Computed values

| Crystal | Space group | System | Method | Remark | Result |
|---|---|---|---|---|---|
| ferroelectric LiNbO3 | - | Se atom occupying an O lattice site (Se(O)) | DD-RSH-CAM | this charge state isn't settled | nearest-neighbor Se-Li distance (charge state -1) 2.27 Å; Se displacement from the ideal lattice site, charge state -1 0.50 Å |
| HCO(a) → CH(a) + O(a) on RuAl(110)-Al/Ru | - | - | harmonic transition-state theory on r²SCAN+rVV10//rev-vdW-DF2 | the same calculation in rev-vdW-DF2 missed its lab check on barriers; the slab's lower magnetic state isn't used | log10 k_fwd (s⁻¹) at 200 °C 7.5; log10 k_fwd (s⁻¹) at 300 °C 8.5; log10 k_fwd (s⁻¹) at 400 °C 9.2; log10 of the reverse rate coefficient in s⁻¹ per surface site at 300 °C, for unit coverages of the reacting species -1.1 |
| ZrC (zirconium carbide) | Fm-3m | Li interstitial (Li(i)) | RPBE on r²SCAN geometries | not checked against measurements | E_sol(Li) vs. bulk Li 3.26 eV |
| Ge4SeS3 | P-1 | Mo interstitial (Mo(i)), chemically ordered alloy | DD-RSH-CAM | a lower state may be missing; a charge may not be stable; a further charge may be stable; this method missed its lab check | q_max (stable charge states) 4 e; minimum stable charge state -4 e |
| β-Si3N4 | - | P atom occupying a Si lattice site neighboring the N vacancy (P(Si)–V(N)), 3-fold Si-coordinated N site, mean distance 1.74 Å, total magnetic moment 1 μB for q = +1 and 0 μB for q = 0 | DD-r²SCAN + one-dimensional multiphonon theory with HSE06 coupling | one charge is never the lowest (negative U); such values missed their lab check badly, and real capture can be far faster | direct multiphonon hole capture cross-section at 300 K, charge state 0 5.6e-18 cm² |
| H adatom on Ir(111) precovered with 5.8 N atoms per nm² | - | slab cell with a surface area of 1.03 nm² | RPBE//rev-vdW-DF2 | the same calculation in rev-vdW-DF2 missed its lab check on clean surfaces | formation energy relative to H2(g) -0.30 eV; adsorption energy penalty vs. the clean surface (positive = weaker binding) 0.08 eV |
| amorphous phase of Zr2Al2O7 | - | reaction Zr-O + HBr → Zr-Br + H-O of one molecule with one Zr-O bond, one 2.15 Å bond, chosen for its low-lying saddle point, between the attacked Zr (bonded to 7 O) and the leaving O (bonded to 2 Al and 1 Zr, at 103° and 129° to the bond) | r²SCAN+rVV10 | this method missed its lab check on reaction energies; a learned potential made the glass; other bonds change too; the search is unsure in glasses with a metal; the molecule splits at another bond first; the attacked bond doesn't fully break | reaction free energy (25 °C, 1 bar of each gas) 1.14 eV; reaction free energy (400 °C, 1 bar of each gas) 1.78 eV; reaction free energy (900 °C, 1 bar of each gas) 2.61 eV |
| amorphous Ga-Zn oxide (Ga:Zn = 5:1) | - | O atom (bonded to 3 Ga; 3.27 Å from the defect) at an O vacancy with one H 2.1 Å away (charge -1; as H on metal; the missing O was bonded to 3 Ga; the metals nearest to the vacant site are Ga at 1.5 Å, Ga at 1.6 Å, Ga at 2.1 Å, Ga at 3.2 Å and Zn at 3.3 Å) | r2SCAN | not checked against measurements; a learned potential made the glass; metals trap two of the electrons; without the cell's charged background, about 0.2 eV higher per unit of positive charge; with the core hole its sign may differ | initial-state chemical shift of the O 1s binding energy from its mean in the defect-free film -0.58 eV; initial-state ΔBE(O 1s) vs. the same atom without the defect -0.53 eV |
| Sn on Ga's site near the interface of amorphous HfO2 on amorphous InGa3Zn2O8 | - | 0.4 Å into the amorphous InGa3Zn2O8 from interface 2, at a site bonded to 4 O, Fermi level at the VBM of amorphous InGa3Zn2O8, against grey Sn and α-Ga | HISS | one site in one model; not converged with the cell's size; a hybrid's energy for a metal is a doubtful reference; not checked against measurements | formation energy of the -1 charge state 6.47 eV |
| reaction TiCpCl2* → TiCpCl* + Cl* on Si/Ti-terminated Ti5Si3(0001) | - | - | r²SCAN+rVV10//rev-vdW-DF2 | this method puts whole depositions too far uphill; run without spin, with rev-vdW-DF2's change with spin added; the program warned about an electronic state; an adsorbate's ring lies on the surface, and has nearly left its metal | surface reaction energy ΔE, each adsorbate in its own cell -0.71 eV |
| Ta2AlC (tantalum aluminum carbide) | P63/mmc | Hf atom occupying an Al lattice site (Hf(Al)) | optB86b-vdW on r²SCAN geometries | not checked against measurements | solution energy of Hf relative to bulk Hf and bulk Al 0.78 eV |
| InP (indium phosphide) | F-43m | nickel on the indium sublattice at the P-core 90° Shockley partial dislocation, Burgers vector 1/6⟨112⟩, line along ⟨110⟩, glide plane (111), core structure: glide set, with the double-period reconstruction, one defect per 16.7 Å of line | r2SCAN | - | d_NN(Ni), bulk, q = -1 2.32 Å; Löwdin partial charge of Ni in the bulk for the -1 charge state 0.86 e; m_Hirshfeld(Ni) in the bulk, q = -1 1.29 μ_B |
| CdTe:I (F-43m, N_I = 2.3×10²⁰ cm⁻³, 1.56% of Te sites) | - | dopants: neutral and periodic, lattice: undoped r2SCAN+rVV10, site symmetry: -43m | r2SCAN | not checked against measurements | mean bond distance between the iodine atom and its first neighbours 3.061 Å; off-site displacement of the iodine atom 0.00 Å; ⟨d_NN⟩ of the replaced atom in the pure host 2.822 Å |
| α-cristobalite SiO2(101) with 4.9 single silanols per nm² | - | band of the rock of CH2 bonded to C and Zn (mixed with the rock of CH3 bonded to C; one mode per cell) at the reacting site after the step Hf-O-H* + ZnEt2 → Hf-O-ZnEt* + C2H6 (earlier: HfCl4 binds at O-H and loses Cl as HCl, then H2O replaces the grafted group's Cl with OH, releasing HCl (three times)), 1.6 nm² cell | PBEsol | not checked against measurements; another conformer than in r2SCAN+rVV10; the product may have lower forms | infrared intensity per cell for polarization perpendicular to the surface 0.5 km/mol |
| amorphous In-Zn oxide (In:Zn = 1:3) | - | O atom (bonded to 2 In and 2 Zn; to 1 In and 3 Zn without the defect; 2.99 Å from the defect) at interstitial H (charge +1; as a hydroxyl; nearest metals Zn at 2.4 Å, Zn at 2.5 Å, In at 2.6 Å, In at 2.9 Å and Zn at 2.9 Å) | r2SCAN | not checked against measurements; a learned potential made the glass; includes a lasting rearrangement of the glass; without the cell's charged background, about 0.2 eV higher per unit of positive charge; with the core hole its sign may differ | initial-state chemical shift of the O 1s binding energy from its mean in the defect-free film -0.38 eV; initial-state ΔBE(O 1s) vs. the same atom without the defect -0.19 eV |
| cubic Y2O3 | - | Si atom occupying an Y lattice site neighboring the O vacancy (Si(Y)–V(O)), charge -3, C1 symmetry, atom: the defect's Si, with 1 O and 4 Y as neighbours | r2SCAN | - | highest single-atom vibrational wavenumber with all other atoms frozen 438 cm^-1; Einstein wavenumber along the intermediate principal axis (all other atoms fixed) 230 cm^-1; Einstein wavenumber along the softest principal axis (all other atoms fixed) 201 cm^-1 |